## CsTaS3 (Pna21)
r2SCAN+rVV10 results
total magnetic moment per atom: 0.00 μ_B/atom

## NiVO3 (Cmcm)
HSE06 results
computed minimum direct band gap: 3.79 eV